DFT results

Q: What does DFT (r2SCAN) give for a (100) slab of Ba$_2$HfS$_2$Se$_2$ (I4/mmm) (film 12.3 angstroms in thickness)?
A: The electron affinity is 3.5 eV.

Q: What does hybrid DFT (HSE06) give for a (110) slab of Ti$_2$FePtSb$_2$ (I$\bar{4}$2d) (film 4.3 angstroms in thickness)?
A: The electron affinity is 3.7 eV.

Task: estimate the DFT (r2SCAN) result for the (010) surface of BaYNO (Pca21) (8.4 Å film).
Answer: electron affinity 0.7 eV

Q: What does vdW-DF-cx give for the (11-20) surface of Cd2HgSSe2 (P3m1) (6.4 Å film)?
A: The electron affinity is 4.4 eV.

Q: What does DFT-LDA give for a slab cut parallel to the (100) plane of AgZnVO$_4$ (thickness ≈ 8 Å, Se substituted for the outermost O)?
A: The electron affinity is 4.4 eV.

Task: estimate the sX-LDA result for a (11$\bar{2}$0) slab of Rb$_2$LiAlF$_6$ (P$\bar{3}$m1) (film 11.7 angstroms in thickness).
Answer: electron affinity 1.5 eV

Task: estimate the TASK result for a two-dimensional crystal of Sb$_2$SSeI$_2$ (Pm) (3-layer slab) (remark: doubtful).
Answer: electron affinity 4.0 eV

Q: What does DFT (PBEsol) give for a (001) slab of AgGaOS (P2$_1$/c) (film 8.7 angstroms in thickness)?
A: The electron affinity is 4.5 eV.